crystal & case & theory & remark & result \\
\hline
polar orthorhombic (Pca21) Hf0.25Zr0.75O2 with Ba on 3.12% of the cation sites and compensating vacancies on 1.56% of the O sites & stress-free, one quasi-random Zr24Hf7BaO63 cell & r2SCAN+rVV10 & - & volume per cation 34.03 Å^3; average polar distortion amplitude per anion, measured from the fluorite positions 0.291 Å \\
ZrO$_2$:Nd (Pca2₁, 6.25% cation-site substitution, 1.56% of O sites vacant for charge balance) & (111) film at -2% biaxial strain, one quasi-random Zr30Nd2O63 cell, uniform polarization reversal with oxygen crossing the cation planes, through Pbcm & r2SCAN+rVV10 & 4f levels left out & volume per cation site at the transition state 33.17 Å^3; calculated band gap (at the transition state) 3.70 eV \\
HfO$_2$ in the tetragonal P42/nmc structure with Lu replacing 6.25% of the cations, charge-balanced by vacancies on 1.56% of the O sites & clamped to the polar phase's (001) plane at +2% biaxial strain, in its own lowest orientation, one quasi-random Hf30Lu2O63 cell & r2SCAN+rVV10 & the tetragonal cell is distorted, and is tetragonal only on average & volume per cation 34.63 Å^3; σ$_{in}$-plane, mean (+ tensile, − compressive) 3.8 GPa \\
planar-constrained hexagonal h-GaN with 8.33% of the cations replaced by Cr & stress-free, one quasi-random Ga44Cr4N48 cell & r2SCAN+rVV10 & - & volume per cation 22.10 Å^3; lattice parameter ratio c/a 1.391; spin-only net moment per cell, calculation started from ferromagnetic alignment 12 μ_B \\
zinc blende Al0.75Sc0.25N with Hf on 4.17% of the cation sites and C on 4.17% of the anion sites & stress-free, one quasi-random Al34Sc12Hf2C2N46 cell & r2SCAN+rVV10 & - & volume per cation 23.12 Å^3 \\
layered hexagonal (held flat) Al0.75Sc0.25N with Hf on 6.25% of the cation sites and compensating vacancies on 2.08% of the cation sites & clamped to the wurtzite phase's (0001) plane at -1% biaxial strain, one quasi-random Al32Sc12Hf3N48 cell & r2SCAN+rVV10 & - & volume per cation 20.69 Å^3; lattice parameter ratio c/a 1.404; σ$_{in}$-plane, mean (+ tensile, − compressive) -26.9 GPa \\
polar Pca2₁ HfO$_2$ with cation-site fractions of 3.12% Sr and 6.25% Nb & stress-free, one quasi-random Hf29Nb2SrO64 cell, lowest unconstrained path found for polarization reversal in 32 formula units & r2SCAN+rVV10 & - & volume per cation site at the transition state 33.08 Å^3; calculated band gap (at the transition state) 3.49 eV \\
Hf$_{0.5}$Zr$_{0.5}$O$_2$:Gd (Pca2₁, 12.5% cation-site substitution, 3.12% of O sites vacant for charge balance) & (001) film at +2% biaxial strain, one quasi-random Hf14Zr14Gd4O62 cell, uniform polarization reversal with the polar and spacer layers swapping roles & r2SCAN+rVV10 & 4f levels left out & volume per cation site at the transition state 35.34 Å^3; calculated band gap (at the transition state) 4.26 eV \\
column-ordered wurtzite AlN with dopants occupying complete c-axis columns (Mg on 25% and Hf on 25% of all cation sites) & stress-free, Al24Mg12Hf12N48 cell & r2SCAN+rVV10 & - & volume per cation 23.68 Å^3; lattice parameter ratio c/a 1.491; average internal parameter u 0.4067 \\
layered hexagonal Al$_{0.75}$Sc$_{0.25}$N co-doped with 2.08 cat% Mg and 2.08 cat% Zr, held flat & stress-free, one quasi-random Al34Sc12ZrMgN48 cell & r2SCAN+rVV10 & - & volume per cation 21.50 Å^3; lattice parameter ratio c/a 1.255 \\
h-BN-like ZnO with 8.33% Ga and 4.17% compensating vacancies on the cation sublattice, constrained to be planar & stress-free, one quasi-random Zn42Ga4O48 cell & r2SCAN+rVV10 & - & volume per cation 22.23 Å^3; lattice parameter ratio c/a 1.297 \\
polar orthorhombic Pca21 phase of ZrO$_2$ with sulfur on 6.25% of the anion sites & stress-free, Zr32O60S4 cell, uniform polarization reversal with the polar and spacer layers swapping roles & r2SCAN+rVV10 & - & volume per cation site at the transition state 36.48 Å^3; calculated band gap (at the transition state) 2.75 eV \\
HfO$_2$:Ba (Pca2₁, 6.25% cation-site substitution, 3.12% of O sites vacant for charge balance) & clamped to the polar phase's (111) plane at +2% biaxial strain, in its own lowest orientation, one quasi-random Hf30Ba2O62 cell & r2SCAN+rVV10 & - & volume per cation 34.30 Å^3; average polar distortion amplitude per anion, measured from the fluorite positions 0.217 Å; σ$_{in}$-plane, mean (+ tensile, − compressive) 3.1 GPa \\
Pca21-phase HfO$_2$ doped with 12.5% La and 6.25% Si (cation-site basis) and containing 3.12% compensating O vacancies (O-site basis) & stress-free, one quasi-random Hf26La4Si2O62 cell & r2SCAN+rVV10 & - & volume per cation 34.40 Å^3; average polar distortion amplitude per anion, measured from the fluorite positions 0.241 Å \\
wurtzite ZnO co-doped with Li (8.33% of cation sites) and Sc (8.33% of cation sites) & stress-free, one quasi-random Zn40Li4Sc4O48 cell, uniform polarization reversal through the layered hexagonal structure & r2SCAN+rVV10 & - & volume per cation site at the transition state 22.57 Å^3; c/a at the transition state 1.305; calculated band gap (at the transition state) 1.51 eV \\
HfO$_2$ in the tetragonal P42/nmc structure with Tb replacing 6.25% of the cations, charge-balanced by vacancies on 1.56% of the O sites & stress-free, one quasi-random Hf30Tb2O63 cell & r2SCAN+rVV10 & - & volume per cation 33.17 Å^3 \\
antipolar orthorhombic (Pbca) ZrO2 with Ga on 6.25% of the cation sites and compensating vacancies on 1.56% of the O sites & clamped to the polar phase's (001) plane at +2% biaxial strain, in its own lowest orientation, one quasi-random Zr30Ga2O63 cell & r2SCAN+rVV10 & - & volume per cation 34.15 Å^3; σ$_{in}$-plane, mean (+ tensile, − compressive) 7.1 GPa \\
B1-phase AlN with Sr occupying 4.17% and Ge occupying 4.17% of cation sites & stress-free, one quasi-random Al44Sr2Ge2N48 cell & r2SCAN+rVV10 & - & volume per cation 17.29 Å^3 \\
polar Pca2₁ Hf$_{0.5}$Zr$_{0.5}$O$_2$ with cation-site fractions of 3.12% Mg and 6.25% Ta & stress-free, one quasi-random Zr15Hf14Ta2MgO64 cell, lowest unconstrained path found for polarization reversal in 32 formula units & r2SCAN+rVV10 & - & volume per cation site at the transition state 32.99 Å^3; calculated band gap (at the transition state) 4.23 eV \\
polar orthorhombic (Pca21) Hf0.5Zr0.5O2 with Ge on 3.12% of the cation sites and Ti on 3.12% of the cation sites & stress-free, one quasi-random Hf15Zr15GeTiO64 cell, uniform polarization reversal with oxygen crossing the cation planes, through Pbcm & r2SCAN+rVV10 & - & volume per cation site at the transition state 32.38 Å^3; calculated band gap (at the transition state) 3.56 eV \\
wurtzite ZnO with 8.33% of the anions replaced by S & stress-free, Zn48O44S4 cell, lowest unconstrained path found for polarization reversal in 48 formula units & r2SCAN+rVV10 & - & volume per cation site at the transition state 24.90 Å^3; c/a at the transition state 1.607; calculated band gap (at the transition state) 1.28 eV \\
titanium-doped Hf$_{0.5}$Zr$_{0.5}$O$_2$ in the polar Pca2_1 phase, Ti on 12.5% of cation sites & clamped to the polar phase's (001) plane at 0% biaxial strain, in its own lowest orientation, one quasi-random Hf14Zr14Ti4O64 cell & r2SCAN+rVV10 & - & volume per cation 32.94 Å^3; σ$_{in}$-plane, mean (+ tensile, − compressive) -0.1 GPa \\
wurtzite Al$_{0.67}$Sc$_{0.33}$N co-doped with Ca (8.33% of cation sites) and Ti (8.33% of cation sites) & stress-free, one quasi-random Al24Sc16Ti4Ca4N48 cell & r2SCAN+rVV10 & - & volume per cation 24.24 Å^3; lattice parameter ratio c/a 1.482; average internal parameter u 0.4049 \\
polar orthorhombic (Pca21) Hf0.25Zr0.75O2 with Ti on 6.25% of the cation sites & stress-free, one quasi-random Zr23Hf7Ti2O64 cell, lowest unconstrained path found for polarization reversal in 32 formula units & r2SCAN+rVV10 & the saddle is unconfirmed & volume per cation site at the transition state 33.64 Å^3; calculated band gap (at the transition state) 3.72 eV \\